First-principles data

## WSeTe, sheet, double layer, 180° relative rotation, Se facing a hollow of the other layer
DFT (LDA) results
remark: doubtful
ionization potential: 4.40 eV

## MoS2, sheet, untwisted bilayer, S facing a hollow of the other layer
HSEsol results
remark: doubtful
ionization potential: 5.80 eV

## Zn2AsBr, sheet, two monolayers stacked with a 180° twist, bromine above bromine
PBE+D3 results
remark: doubtful
ionization potential: 4.11 eV

## WSSe, sheet
DFT (LDA) results
remark: doubtful
ionization potential: 5.33 eV

## GeSb2Te4, sheet
HSEsol results
remark: doubtful
ionization potential: 4.77 eV

## ZrS2, sheet, two layers, turned 180°, S over a deeper S
HSEsol results
ionization potential: 6.92 eV

## CdI2, sheet, two layers, turned 180°, I over a deeper I
DFT (LDA) results
ionization potential: 6.28 eV

## GaSe, sheet, untwisted bilayer, Se facing a hollow of the other layer
revPBE+D3(BJ) results
ionization potential: 5.31 eV

## BP, sheet, two layers, parallel, B over B
DFT (LDA) results
ionization potential: 5.01 eV

## In2SeS, sheet, 180°-twisted bilayer, S-on-Se stacking
PBE+D3(BJ) results
remark: doubtful
ionization potential: 5.70 eV

## CdCl2, sheet, bilayer, parallel stacking, Cl above subsurface Cl
PBE+D3(BJ) results
ionization potential: 7.99 eV

## PbSb2Te4, sheet, 180°-twisted bilayer, Te-on-Sb stacking
rev-vdW-DF2 results
remark: doubtful
ionization potential: 5.00 eV

## PtSe2, sheet, parallel bilayer, Se-on-Se stacking
WC results
ionization potential: 5.29 eV

## MoSe2, sheet, double layer, 180° relative rotation, Se facing a hollow of the other layer
DFT (LDA) results
ionization potential: 5.37 eV

## InGaSSe, sheet
HSE06+D3(BJ) results
remark: doubtful
ionization potential: 6.85 eV

## BiSbS3, sheet, two layers, turned 180°, S over S
r2SCAN+D3(BJ) results
remark: doubtful
ionization potential: 6.25 eV